Computed values

gaseous SiCl2(PH3) (name: dichloro(phosphine)silicon) was studied in G0W0@ωB97X-D3(BJ)//ωB97X-D3(BJ), where its IE of occupied level 1, numbered from the top with degenerate levels merged equals 8.7 eV, its IE of occupied level 2, numbered from the top with degenerate levels merged equals 11.0 eV, its IE of occupied level 3, numbered from the top with degenerate levels merged equals 11.5 eV, its IE of occupied level 4, numbered from the top with degenerate levels merged equals 12.3 eV, its IE of occupied level 5, numbered from the top with degenerate levels merged equals 13.1 eV and its IE of occupied level 6, numbered from the top with degenerate levels merged equals 13.2 eV.
the reaction Ir(cyclo[CCH2CH2CHCHCH2CH2CH])(Cp)* → Ir(Cp)* + cyclo[CCH2CH2CHCHCH2CH2CH]* on Ir(100) was studied in harmonic transition-state theory on rev-vdW-DF2 (remark: this method missed its lab check on barriers; the saddle is mainly another motion than the bond's breaking; further bonds break past the saddle), where its base-10 logarithm of the per-site reverse rate constant in s⁻¹ at 300 °C and unit coverages equals 1.0.
the gas-phase reaction WOF₄ + H₂O₂ → WO(OOH)F₃ + HF was studied in transition-state theory with Eckart tunneling on CCSD(T)//ωB97X-D3(BJ) (remark: the same calculation in ωB97M-V missed its lab check on rates; its basis overbinds saddles with such heavy atoms, so the barrier is probably too low), where its log₁₀ of the rate coefficient in cm³ molecule⁻¹ s⁻¹ at 100 °C in the high-pressure limit equals -18.0, its log₁₀ of the rate coefficient in cm³ molecule⁻¹ s⁻¹ at 200 °C in the high-pressure limit equals -17.1, its log₁₀ of the rate coefficient in cm³ molecule⁻¹ s⁻¹ at 300 °C in the high-pressure limit equals -16.5 and its log₁₀ of the rate coefficient in cm³ molecule⁻¹ s⁻¹ at 400 °C in the high-pressure limit equals -16.1.
The (Cd_Ga + Fe_Ga) complex in wurtzite GaN in P6₃mc, #186 (charge -1, spin 5/2, about Cs symmetry, nucleus: Fe with 4 N at 1.90 to 1.99 Å, part of the defect and with the most spin) was studied in DD-PBE0 on HSE06 geometries (remark: transition-metal guests' couplings missed their lab check; the orbital term is left out, and may be large), where its A_iso(⁵⁷Fe) equals -14.4 MHz and its iron-57 axial hyperfine constant (A∥ − A_iso)/2 equals -0.22 MHz.
The reaction Al(acac)* + F* + Sn(acac)2(g) → Al(acac)2* + SnF(acac)(g) at a top Al atom (originally bonded to 3 F and 3 O) on fluorine-passivated α-Al₂O₃(0001) with 10.2 fluorine atoms per nm² (in a rebuilt form of the surface, 1.37 nm² cell) was studied in ωB97M-V//r2SCAN+rVV10 (remark: not checked against measurements; crowded by its periodic images; the surface has many rebuilt forms, and lower ones may exist), where its reaction energy of the ligand's uptake equals -0.77 eV.
Within r2SCAN, diffusion of the interstitial C along the coincidence interface of tetragonal MoSi2(110) with Ti-terminated TiN(111) (matched at 4:9 surface cells, rotated by 0.1°, TiN strained by 0.9% and 0.6%) (remark: this method missed its lab check; an idealized interface) is found to have a ΔEm ([-111]) of 2.22 eV, a migration activation energy in-plane, at right angles to [-111] of 2.22 eV, a lowest activation energy for migration along the boundary minus that in the bulk of 1.70 eV and a migration barrier in the easiest direction minus the bulk's, plus the segregation energy of -1.98 eV.
A Zn atom (neighbours O at 1.91, 1.95, 2.10, 2.11 and 2.45 Å; nearest metal Ga at 2.93 Å; 3.05 Å from the defect) at interstitial H (charge +1; as a hydroxyl; nearest metals Ga at 2.5 Å, In at 2.7 Å, In at 2.9 Å, Zn at 3.1 Å and Ga at 3.1 Å) in amorphous InGaZnO_x (In/Ga/Zn molar ratio 2/3/1) was studied in LAK on r2SCAN geometries (remark: such values missed their lab check; a learned potential made the glass), where its ⁶⁷Zn C_Q equals -25.3 MHz and its asymmetry parameter η of the electric field gradient tensor equals 0.68.
Within HSE06 on r2SCAN geometries, an O atom (neighbours Ga at 1.87 Å (which has 3 O), Ga at 1.88 Å (4 O), Zn at 1.90 Å (3 O); 2.89 Å from the defect) at an O vacancy holding one H (charge 0; as H on metal; the missing O was bonded to 2 Ga and 2 Zn; nearest metals Zn at 1.8 Å, Ga at 2.1 Å, Zn at 2.6 Å, Ga at 2.8 Å and Zn at 3.1 Å) in a-GaZnO (Ga:Zn = 1:1) (remark: not checked against measurements; a learned potential made the glass; it may ionize in a larger cell; this form is never the stable one in HSE06) is found to have an isotropic component of the ¹⁷O hyperfine tensor of -166 MHz, a smallest-magnitude principal component of the oxygen-17 hyperfine interaction of -160 MHz, a principal value of A(¹⁷O) with the second-largest magnitude of -160 MHz and a largest-magnitude principal component of the oxygen-17 hyperfine interaction of -179 MHz.
a Si dangling bond (backed by three Si) with added NH₂ near the HfO₂/Si(001) interface (0.7 Å into the Si from interface 2, the lower (001) face of Si against HfO2) was studied in r2SCAN (remark: one site in one model; the site was built around H, so may be tight; a lower structure may be missing; the passivant also bonds to other atoms; its depth differs with its charge; not checked against measurements), where its binding energy with respect to a gas-phase NH₂ radical, positive when bound, with charge q = 0 before and after equals 4.76 eV, its NH₂ removal energy to a free NH₂ radical with EF at the silicon valence-band maximum equals 4.62 eV, its ΔEb (positive if bound) vs. free •NH₂, EF = (E_VBM + E_CBM)/2 of Si equals 4.24 eV and its E_bind (gas-phase NH₂ radical reference, >0 = bound), EF = E_CBM of Si equals 3.86 eV.
Within rev-vdW-DF2, the reaction CH3CH(CH2)CH3* → CH3C(CH2)CH3* + H* on Al-terminated D023-ZrAl3(110) (remark: not checked against measurements) is found to have a surface reaction energy ΔE, each adsorbate in its own cell of 0.12 eV.
Within rev-vdW-DF2//r2SCAN+rVV10, the ligand transfer F* + SnCl4 → Cl* + SnFCl3, which hands Cl to a top Hf atom (originally bonded to 5 F and 3 O) on fluorinated monoclinic HfO₂(-111) surface at a F coverage of 18.3 nm⁻² (1.31 nm² cell) (remark: r2SCAN+rVV10 missed its lab check on barriers; a higher saddle may lie on the way; a lower path may exist; the saddle may be that of another motion; the starting site has a lower form; the surface is metastable, as it has a lower form) is found to have an intrinsic activation energy (relative to the adsorbed reactant) of 0.83 eV, a TS energy relative to separated reactants of 0.43 eV and a reverse activation energy from the adsorbed products of 0.56 eV.
Within r2SCAN on r2SCAN+rVV10 geometries, the reaction Ca-O + NH3 → Ca-NH2 + H-O of one molecule with one Ca-O bond in non-crystalline CaMgSi₂O₆ (at one 2.44 Å bond picked as typical, with the attacked Ca bonded to 5 O, and the leaving O to 1 Si, 1 Mg and 2 Ca at angles of 90°, 95° and 123° to the bond) (remark: not checked against measurements; a learned potential made the glass; the search is unsure in glasses with a metal) is found to have a relative energy ΔE of the reactant complex (free gas + empty glass = 0) of 0.56 eV.